DFT results

| compound | symmetry | system | functional | result |
|---|---|---|---|---|
| Ca1 Fe1 Mn1 Si2 | I4̄m2 | - | v2-sregTM | calculated Eg 0.0 eV |
| (110) F1 H4 Na5 surface | C2/m | 9.5 Å film | r²SCAN | conduction band minimum below the vacuum level 1.0 eV |
| L21 HfNi₂Al | - | neutral aluminum vacancy, 32-atom cell | r²SCAN | average nearest-neighbor outward relaxation at the defect site 0.090 Å; max. displacement of host atoms 0.090 Å |
| montebrasite (LiHAlPO₅) | - | neutral lithium-on-aluminum antisite defect (site 1 of 2), 36-atom cell, from the pure elements | r²SCAN | energy of formation 8.4 eV |